First-principles data

When Tl₂W₃O₁₂ (space group Pbcn) is calculated with r²SCAN+U, the formation energy per atom is -1.74 eV atom⁻¹.